In2CuAgSe4 (I-42m) by HSE06+SOC → intrinsic Seebeck coefficient along the a axis at 300 K -751 μV/K, intrinsic Seebeck coefficient along the a axis at 600 K -370 μV/K, intrinsic Seebeck coefficient along the a axis at 900 K -237 μV/K, undoped c-axis Seebeck coefficient at 300 K -805 μV/K, undoped c-axis Seebeck coefficient at 600 K -394 μV/K, undoped c-axis Seebeck coefficient at 900 K -255 μV/K
Mg5Te4Se (P3m1), holes by r2SCAN+SOC → largest ratio of power factor to scattering time at 300 K with a thermopower of at least 100 μV/K in magnitude 1.2 ×10¹⁰ W/(m K² s), largest ratio of power factor to scattering time at 600 K with a thermopower of at least 100 μV/K in magnitude 11 ×10¹⁰ W/(m K² s)
SnMnBa2O6 (Fm-3m) by r2SCAN+SOC → orbital moment μ_L of Mn for spins parallel to the c axis -0.018 Bohr magnetons, local orbital moment on Mn for spin quantisation along the a axis -0.018 Bohr magnetons
ordered In0.75Al0.25P (P-43m), In interstitial (In_i) by HSE → charge-state transition level (3+/2+) referenced to the VBM 1.03 eV, charge-state transition level (3+/2+) under the CBM 0.98 eV, charge-state transition level (2+/+) referenced to the VBM 1.40 eV, charge-state transition level (2+/+) under the CBM 0.60 eV
FrCeAuSe3 (Cmcm), 197Au Mössbauer spectrum by r2SCAN+rVV10 → quadrupole splitting (QS) at the Au site -0.98 mm/s, electric field gradient V_zz at Au -9.23 ×10²¹ V/m², EFG asymmetry parameter η at the Au site 0.01
scandium carbodiimide (R-3c), at 300 K by r²SCAN → lattice thermal conductivity along the c axis 9.6 W/mK
silver indium tungstate (P2/c), W-on-In antisite defect (W_In), in the growth that favours it most by r2SCAN with HSE06 band edges (remark: further charges may be stable) → defect formation energy at the valence band maximum (q = +3) -2.42 eV, defect formation energy at the valence band maximum (q = +2) -0.68 eV, defect formation energy at the valence band maximum (q = +1) 1.61 eV, defect formation energy at the valence band maximum (q = 0) 4.43 eV
CuYPbS3 (Pnma) by r²SCAN → square root of the per-axis mean-square displacement (MSD) of Pb at 298 K 0.170 Å, square root of the per-axis mean-square displacement (MSD) of Y at 298 K 0.088 Å, square root of the per-axis mean-square displacement (MSD) of Cu at 298 K 0.118 Å, square root of the per-axis mean-square displacement (MSD) of S at 298 K 0.094 Å